Computed values

PBEsol gives a kink in a step parallel to the [011] direction on the (100) facet of nickel (Ni) (space group Fm-3m, No. 225) (from the unreconstructed (11 -2 1) vicinal surface, kink spacing 7.3 Å, terrace width 9.0 Å) a reduction in kink energy due to relaxation of 19 meV and an additional missing neighbours per kink compared with the unkinked step (within 2.94 Å) of 1.